MoPdNi2Ge2 in P4mm, #99 (+3.6% shear strain between [110] and [001]) was studied in MACE-MPA-0 (machine-learned potential), where its strain energy equals 3.489 meV/atom and its shear stress τ equals 2.266 GPa.
Within DFT-r2SCAN, ordered Ta0.6Nb0.4C in Immm, #71 (+0.75% biaxial strain in the (010) plane) is found to have a D(E) averaged from about 0.2 eV below to about 0.2 eV above EF of 0.327 states/eV per atom, a strain energy of 3.206 meV/atom and an average in-plane stress (tensile positive) of 5.963 GPa.
HfPdCu in I4mm (-1.5% biaxial strain in the (110) plane) was studied in DFT-HSE06, where its mean atomic volume equals 15.8 A^3/atom.
Zr4NiGaN2 in P-6m2, #187 was studied in DFT-PBEsol, where its D(E) averaged from about 0.2 eV below to about 0.2 eV above EF equals 0.678 states/eV per atom.
BaIrGa2 in R-3m, #166 was studied in DFT (LDA) (remark: doubtful: it includes the strain energy of another functional's geometry), where its ΔHf equals -0.48 eV per atom.
Within optB88-vdW, YRh2B2C in I4/mmm, #139 (at 20 GPa) is found to have a mean atomic volume of 11.5 A^3/atom.
LiZnGe in P6_3/mmc, #194 was studied in DFT-HSE06, where its ΔHf equals -0.17 eV per atom.
SrSnS3 in Pm-3m, #221 was studied in MACE-MPA-0 (machine-learned potential), where its bulk modulus equals 60 GPa.
C4H4TlI3N2 in P-1 was studied in rVV10 (remark: doubtful), where its electron band mass equals 1.51 m₀.
Within DFT-PBEsol, CsNaPo in P4/nmm, #129 is found to have a n(193 nm) of 1.001, a k at 193 nm of 1.316 and an isotropically averaged refractive index n(λ → ∞) of 2.248.
InGaAlTe4 in P-4, #81 (P-4 order with 67% unlike pairs) was studied in MACE-MPA-0 (machine-learned potential) (remark: doubtful), where its mean atomic volume equals 33.8 A^3/atom.
Within DFT-r2SCAN, Mo2FeGaN in P4/mmm, #123 (on the lattice of Cr2FeGaN) (remark: doubtful: a control may not isolate what it is meant to, or may not be quite as described) is found to have a magnetic moment of 0.28 μB/atom.